Calculated properties

| Crystal | System | Method | Remark | Cross section at the 1st of 3 maxima in the O K-edge NEXAFS spectrum [Mb] | X-ray absorption cross-section σ at the 2nd of 3 O K-edge peaks [Mb] | Photoabsorption cross-section σ at the 3rd of 3 O K-edge peaks [Mb] |
|---|---|---|---|---|---|---|
| a-InGaZnO4 (low density, 5.24 g/cc) | O atom (neighbours Ga at 1.89 Å (which has 4 O), In at 2.06 Å (4 O), In at 2.22 Å (6 O)), defect-free, melt-quenched sample 1, broadened by 1 eV, energy scale aligned to the experimental peak of ZnO | r2SCAN with half a core hole | not checked against measurements; a learned potential made the glass | 1.16 | 0.77 | 0.88 |